MnNi$_6$In [P4/mmm, tetragonal], in the unit cell of MnPd$_6$In | MS2 | density of states within about 0.2 eV of the Fermi level 0.577 states/eV per atom | spin polarisation near the Fermi level -37.33 % | largest spin moment on one atom 3.890 μB
AuAg4In [Cmmm] | HSE06 | energy of formation -0.09 eV/atom
CoAu$_3$ [I4/mmm, tetragonal] | MACE-MPA-0 (machine-learned potential) (remark: not the ground state; without LO-TO splitting) | top optical phonon 150 cm-1
IrTeBr [C2/m] | PET-OMat-S+D3(BJ) (machine-learned potential) (remark: without LO-TO splitting) | top optical phonon 215 cm-1
LaTaO$_4$ [Pbca, orthorhombic] | r2SCAN+SOC | hole mass (harmonic mean over directions) 1.519 m_e
Li2MgCdSb2 [P-4m2] | MACE-MPA-0+D3(BJ) (machine-learned potential) | energy of formation -0.44 eV/atom
CoB [I4$_1$/amd, tetragonal] | r2SCAN | bulk modulus 316 GPa
C$_{14}$H$_{24}$CoN$_2$O$_{15}$As$_4$ [C2/c, monoclinic], in the unit cell of C$_{14}$H$_{24}$CoN$_2$O$_{15}$P$_4$ | PBEsol+SOC (remark: doubtful: the run may have ended in a false, metastable or unconverged electronic or spin state) | net moment 0.02 μB/atom
Zn2HgTe3 [P1] | EV93 | mean electron mass 0.07 m_e
BaYZn$_2$Ga$_2$ [P$\bar{3}$m1, trigonal] | optB88-vdW (remark: doubtful: it includes the strain energy of another functional's geometry) | energy of formation -0.53 eV/atom
Re3Ir [Pm-3m], -2% biaxial strain in the (001) plane | MN12-L | density of states within about 0.2 eV of the Fermi level 0.677 states/eV per atom | mean Fermi velocity 5.835 10⁵ m/s
GaAl$_4$N$_2$P$_3$ [I$\bar{4}$m2, tetragonal] | PBEsol | volume 15.7 Å³/atom